DFT results

formula	space group	system	functional	remark	result
IGZO	R3m, no. 160	Ba atom occupying a Zn lattice site, with the pure elements as reservoirs	r²SCAN with HSE06 band edges	not checked against measurements	formation energy with Fermi level in mid gap -0.52 eV; most stable charge with Fermi level in mid gap 0.00 e
α-quartz silicon(IV) oxide	-	Y atom occupying a Si lattice site, with the pure elements as reservoirs	rev-vdW-DF2 with HSE06 band edges	not converged with the cell's size; not checked against measurements	formation energy with Fermi level in mid gap 0.51 eV; most stable charge with Fermi level in mid gap -1 e
Al7BN8	Cm	In on Al's site, an ordered alloy, on the 4b site with 4 N neighbours at a mean 1.90 Å, with the pure elements as reservoirs	r²SCAN with HSE06 band edges	not checked against measurements	formation energy with Fermi level in mid gap 3.62 eV; most stable charge with Fermi level in mid gap 0.00 e
GeSi3	P-4m2, no. 115	B atom occupying a Ge lattice site, an ordered alloy, with the pure elements as reservoirs	r²SCAN with HSE06 band edges	not checked against measurements	formation energy with Fermi level in mid gap 0.62 eV; most stable charge with Fermi level in mid gap -1 e
hafnium zirconate	P-1, no. 2	Cr atom occupying a Hf lattice site, an ordered alloy, with the pure elements as reservoirs	rev-vdW-DF2 with HSE06 band edges	not checked against measurements	formation energy with Fermi level in mid gap 5.65 eV; most stable charge with Fermi level in mid gap -1 e
ceria (ceric oxide)	-	interstitial Si, with the pure elements as reservoirs	rev-vdW-DF2 with HSE06 band edges	a lower state may be missing; an unsure finite-size correction; not checked against measurements	formation energy with Fermi level in mid gap -1.59 eV; most stable charge with Fermi level in mid gap 4 e
tetragonal barium metatitanate	P4mm, no. 99	Sn atom occupying a Ba lattice site, with the pure elements as reservoirs	r²SCAN with HSE06 band edges	the perfect host is probably unstable at 0 K; not checked against measurements	formation energy with Fermi level in mid gap 4.70 eV; most stable charge with Fermi level in mid gap 1 e
carbon	Fd-3m, no. 227	interstitial Ag, with the pure elements as reservoirs	r²SCAN with HSE06 band edges	a lower state may be missing; not converged with the cell's size; not checked against measurements	formation energy with Fermi level in mid gap 25.11 eV; most stable charge with Fermi level in mid gap 0.00 e
red copper oxide	Pn-3m, no. 224	Ru atom occupying a Cu lattice site, with the pure elements as reservoirs	r²SCAN with HSE06 band edges	not checked against measurements	formation energy with Fermi level in mid gap 1.90 eV; most stable charge with Fermi level in mid gap 0.00 e
2H-WSe2	P63/mmc	Fe on W's site, with the pure elements as reservoirs	HSE06	a hybrid suits this metal reservoir poorly; not checked against measurements	formation energy with Fermi level in mid gap 2.66 eV; most stable charge with Fermi level in mid gap -1 e; formation energy with Fermi level at valence band top (charge 0) 2.77 eV; formation energy with Fermi level at valence band top (charge -1) 3.42 eV; formation energy with Fermi level at valence band top (charge -2) 4.59 eV
magnesium aluminium oxide spinel	Fd-3m, no. 227	La atom occupying an Al lattice site, with the pure elements as reservoirs	r²SCAN with HSE06 band edges	not converged with the cell's size; not checked against measurements	formation energy with Fermi level in mid gap 3.24 eV; most stable charge with Fermi level in mid gap 0.00 e
zinc-blende indium monophosphide	F-43m, no. 216	interstitial Zn, with the pure elements as reservoirs	r²SCAN+rVV10 with HSE06 band edges	a lower state may be missing; not checked against measurements	formation energy with Fermi level in mid gap 1.30 eV; most stable charge with Fermi level in mid gap 2 e
zinc-blende GeSi	-	P atom occupying a Si lattice site, with the pure elements as reservoirs	rev-vdW-DF2 with HSE06 band edges	not checked against measurements	formation energy with Fermi level in mid gap 0.28 eV; most stable charge with Fermi level in mid gap 1 e
beta-gallium sesquioxide	C2/m, no. 12	interstitial Co, with the pure elements as reservoirs	r²SCAN with HSE06 band edges	a lower state may be missing; not checked against measurements	formation energy with Fermi level in mid gap 1.48 eV; most stable charge with Fermi level in mid gap 2 e
periclase (magnesium monoxide)	-	Cr atom occupying a Mg lattice site, with the pure elements as reservoirs	HSE06	a hybrid suits this metal reservoir poorly; not checked against measurements	formation energy with Fermi level in mid gap 1.17 eV; most stable charge with Fermi level in mid gap 1 e; formation energy with Fermi level at valence band top (charge +2) -2.65 eV; formation energy with Fermi level at valence band top (charge +1) -2.10 eV; formation energy with Fermi level at valence band top (charge 0) 2.36 eV
cubic strontium titanium trioxide	-	Cr atom occupying a Sr lattice site, with the pure elements as reservoirs	rev-vdW-DF2 with HSE06 band edges	not checked against measurements	formation energy with Fermi level in mid gap 3.74 eV; most stable charge with Fermi level in mid gap 1 e